formula, symmetry, system, theory, remark, result, experimental value
Cd2BeO3, Cmc21, "N on O's site, site 8b at 0.14 0.19 0.55, in the growth that favours it most", r2SCAN with HSE06 band edges, -, formation energy in the +1 charge state with the Fermi level at the valence band maximum 2.39 eV; formation energy in the 0 charge state with the Fermi level at the valence band maximum 3.31 eV; formation energy in the -1 charge state with the Fermi level at the valence band maximum 4.97 eV, -
Y₃Ga₅O₁₂, Ia3̄d, point defect N(O), HSE, further charges may be stable, (3+/2+) defect level above the top of the valence band 1.07 eV; (3+/2+) defect level below the bottom of the conduction band 4.28 eV; (2+/+) defect level above the top of the valence band 1.74 eV; (2+/+) defect level below the bottom of the conduction band 3.61 eV; (+/0) defect level above the top of the valence band 1.93 eV; (+/0) defect level below the bottom of the conduction band 3.41 eV, -
hexagonal diamond Si, P63/mmc, As on Si's site, HSE, -, (+/0) defect level above the top of the valence band 0.94 eV; (+/0) defect level below the bottom of the conduction band 0.03 eV, "Si (Fd-3m): defect level below the conduction band 0.054 eV (for As, shallow donor), defect level below the conduction band 0.054 eV (for As, donor, shallow)"
Ba₂Sn₃O₈, C2/m, "point defect Sn(Ba), in the growth limit that most favours this defect", r2SCAN with HSE06 band edges, further charges may be stable, formation energy (EF = Eg/2) 0.21 eV, -